Simulation summary

AgAlMgSe3 (space group Cc) / B1WC (remark: doubtful: it includes the strain energy of another functional's geometry) / configurational energy relative to the ordered Cm structure containing 71% unlike pairs: -9.866 meV per atom